formula & case & theory & distance between the H and N atoms that become bonded in the reaction [angstrom] & Mayer bond order of the H–N bond formed in the reaction \\
\hline
product complex of the gas-phase protonolysis Ti(N(CH3)2)4 + HI → Ti(N(CH3)2)3I + HN(CH3)2 & spin singlet & ωB97X-D3(BJ) & 1.02 & 0.94 \\